Calculated properties

r2SCAN gives Os3Hf on amorphous SiO2 (remark: a learned potential made the glass) an effective work function (EWF) of 4.063 eV and a vacuum work function of the separated metal slab of 3.905 eV.
r2SCAN gives a-HfO2 covered by crystalline MoNbC2, with 4.5 O/nm² at the interface (remark: a learned potential made the glass; this method failed its lab check) an effective work function (EWF) of 4.174 eV.
r2SCAN predicts that a-HfO2 covered by crystalline Ti3VC4, with 7 O/nm² at the interface (remark: a learned potential made the glass; this method failed its lab check) has an effective work function (EWF) of 3.926 eV.
r2SCAN predicts that a-SiO2 covered by Hf (remark: a learned potential made the glass) has an effective work function (EWF) of 3.705 eV, a vacuum work function of the separated metal slab of 3.478 eV and an unrelaxed work of adhesion of 3.085 J/m2.
r2SCAN gives a-ZrO2 covered by Pd3Co (remark: a learned potential made the glass; this method failed a lab check: effective work function on HfO₂) an effective work function (EWF) of 4.804 eV.
r2SCAN predicts that a-Al2O3 covered by crystalline Zr3ScC4 (remark: a learned potential made the glass; this method failed its lab check) has an effective work function (EWF) of 3.651 eV.
r2SCAN gives a-ZrO2 covered by crystalline Mo3AlN4, with 2 O/nm² at the interface (remark: a learned potential made the glass; this method failed its lab check) an effective work function (EWF) of 4.057 eV.
r2SCAN gives Be3Au on amorphous Al2O3 (remark: a learned potential made the glass; this method failed a lab check: effective work function on HfO₂) an effective work function (EWF) of 3.983 eV.
r2SCAN predicts that a-Al2O3 covered by Al3Mo (remark: a learned potential made the glass; this method failed a lab check: effective work function on HfO₂) has an effective work function (EWF) of 3.937 eV.
r2SCAN gives largely disordered Al3Au on amorphous Al2O3 with 2 O/nm² between them (remark: a learned potential made the glass; this method failed its lab check) an effective work function (EWF) of 3.671 eV.
r2SCAN predicts that a-HfO2 covered by largely disordered MgZr, with 4.5 O/nm² at the interface (remark: a learned potential made the glass; this method failed its lab check) has an effective work function (EWF) of 3.365 eV.
r2SCAN gives a-HfO2 covered by AlMo (remark: a learned potential made the glass; this method failed a lab check: effective work function on HfO₂) an effective work function (EWF) of 3.690 eV.
r2SCAN predicts that largely disordered TlV on amorphous Al2O3 with 2 O/nm² between them (remark: a learned potential made the glass; this method failed its lab check) has an effective work function (EWF) of 4.127 eV.
r2SCAN gives a-ZrO2 covered by crystalline NbVN2, with 2 O/nm² at the interface (remark: a learned potential made the glass; this method failed its lab check) an effective work function (EWF) of 4.461 eV.
r2SCAN gives crystalline Nb3Os on amorphous Al2O3 (remark: a learned potential made the glass; this method failed its lab check) an effective work function (EWF) of 3.740 eV.
r2SCAN gives a-HfO2 covered by largely disordered AlZr, with 7 O/nm² at the interface (remark: a learned potential made the glass; this method failed its lab check) an effective work function (EWF) of 3.464 eV.
r2SCAN predicts that a-Al2O3 covered by Tl3Pt (remark: a learned potential made the glass; this method failed a lab check: effective work function on HfO₂) has an effective work function (EWF) of 3.855 eV.
r2SCAN gives a-Al2O3 covered by crystalline TaW, with 7 O/nm² at the interface (remark: a learned potential made the glass; this method failed its lab check) an effective work function (EWF) of 4.568 eV.
r2SCAN gives Sn3Be on amorphous SiO2 (remark: a learned potential made the glass) an effective work function (EWF) of 3.978 eV, a vacuum work function of the separated metal slab of 4.211 eV and an unrelaxed work of adhesion of 0.060 J/m2.
r2SCAN predicts that a-Al2O3 covered by crystalline ZrC (remark: a learned potential made the glass; this method failed its lab check) has an effective work function (EWF) of 4.607 eV.
r2SCAN gives crystalline W3Mo on amorphous Al2O3 (remark: a learned potential made the glass; this method failed its lab check) an effective work function (EWF) of 4.304 eV.
r2SCAN predicts that crystalline Nb3Re on amorphous HfO2 with 4.5 O/nm² between them (remark: a learned potential made the glass; this method failed its lab check) has an effective work function (EWF) of 4.004 eV.
r2SCAN gives a-Al2O3 covered by crystalline Nb3W, with 4.5 O/nm² at the interface (remark: a learned potential made the glass; this method failed its lab check) an effective work function (EWF) of 4.076 eV.
r2SCAN gives largely disordered MgRe on amorphous ZrO2 with 2 O/nm² between them (remark: a learned potential made the glass; this method failed its lab check) an effective work function (EWF) of 3.487 eV.